MACE-MPA-0+D3(BJ) (machine-learned potential) gives Zr2Sn3S7Se3 (P3m1) a volume per atom of 22.8 A^3/atom. r2SCAN meta-GGA gives Sr2CaSe3 (No. 164) a harmonic average of the effective mass of holes over crystal directions of 0.453 m0, a G_VRH of 31.47 GPa, a Young's modulus E in the Hill approximation of 77.19 GPa, an elastic stiffness coefficient c11 of 86.19 GPa and an elastic stiffness coefficient c12 of 24.11 GPa. HSEsol predicts that Ni2AgCuIn2 (P3m1) (-2% biaxial strain in the (11-20) plane) (remark: doubtful) has a strain-induced change in total energy of 7.604 meV atom⁻¹. PET-OMat-S (machine-learned potential) predicts that Sn3PbSi2 (Imm2) (+3.6% biaxial strain in the (100) plane, other dimensions held) (remark: without LO-TO splitting) has an ω_max(Γ) of 289 cm⁻¹.